Simulation summary

3C-SiC (F-43m, No. 216), Ni$_\text{Si}$ center, 3C polytype, charge 0, spin 1, about Cs symmetry, nucleus: Si with 4 C at 1.88 to 1.90 Å, 3.1 Å from the atom with the most spin, mean of 2 alike by HSE06 (remark: the isotropic part lacks core polarization) => Fermi-contact hyperfine coupling a for silicon-29 -8.28 MHz, anisotropic ²⁹Si hyperfine constant b (A∥ = a + 2b) -0.53 MHz
diamond cubic Si (Fd-3m), Se on Si's site next to Sn on Si's site, charge +1, spin 1/2, about C3v symmetry, nucleus: Si with 4 Si at 2.35 to 2.36 Å, 8.15 Å from the atom with the most spin, mean of 3 alike by PBEsol on HSE06 geometries (remark: probably depends on the cell's size; the isotropic part lacks core polarization) => Fermi-contact hyperfine coupling a for silicon-29 -10.9 MHz, anisotropic ²⁹Si hyperfine constant b (A∥ = a + 2b) -0.19 MHz